Computed values

With GGA-PBEsol, we obtain for Ti2Ni2GeSi in R3m a K0 of 166 GPa.
Calculations on ordered Hf1.5Zr0.5Pd in P4mm with PET-OMat-S (machine-learned potential) yield a K0 of 125 GPa.
Calculations on AuTeH in P-1 with rVV10 yield a K0 of 21 GPa.
With GGA-PBEsol, we obtain for Rb2AgInBr4 in P2/m a K0 of 17 GPa.
Calculations on GaSc2Al3N6 in P3m1 with PET-OMAD-S (machine-learned potential) yield a K0 of 225 GPa.
With PET-OMAD-S (machine-learned potential), we obtain for Hg4SSeTe2 in P3m1 a K0 of 45 GPa.
Calculations on K2Na3H5 in C2/m with PET-MAD-S 1.6 (machine-learned potential) yield a K0 of 17 GPa.
With GGA-PBEsol, we obtain for Mg3Si2 in P4/mbm a K0 of 62 GPa.
Calculations on SrLaPt2P2 in P-3m1 with GGA-PBEsol yield a K0 of 106 GPa.
Calculations on Sr2CuGa3 in Pmm2 with GGA-PBEsol yield a K0 of 41 GPa.
Calculations on YAgS2 in C2 with PET-OMAD-S (machine-learned potential) yield a K0 of 70 GPa.
Calculations on CaSn2S3 in I4/mmm with vdW-DF3-opt2 yield a K0 of 58 GPa.
With GGA-PBEsol, we obtain for WV2TaC4 in R3m a K0 of 333 GPa.
With GGA-PBEsol, we obtain for BaMg4Sn2Si in P4/mmm a K0 of 46 GPa.
With GGA-PBEsol, we obtain for Ni5In in C2/m a K0 of 192 GPa.
Calculations on W2Ge3 in I4/mmm with GGA-PBEsol yield a K0 of 199 GPa.
Calculations on NbZn3Pt4 in I4/mmm with PET-OMat-S (machine-learned potential) yield a K0 of 183 GPa.
With GGA-PBEsol, we obtain for In4GaAsSb4 in R3m a K0 of 46 GPa.
Calculations on Mo3Cu in Immm with MACE-MPA-0 (machine-learned potential) yield a K0 of 206 GPa.
Calculations on Mo6GaSi in Pm-3 with PET-MAD-S 1.6 (machine-learned potential) yield a K0 of 197 GPa.
Calculations on SrInAlGe2 in P3m1 with MACE-MPA-0 (machine-learned potential) yield a K0 of 44 GPa.
With GGA-PBEsol, we obtain for InAl2P2N in P3m1 a K0 of 96 GPa.
Calculations on PbHg2ZnSe4 in Pm with PET-MAD-S 1.6 (machine-learned potential) yield a K0 of 36 GPa.
With GGA-PBEsol, we obtain for CoGaF6 in R-3 a K0 of 35 GPa.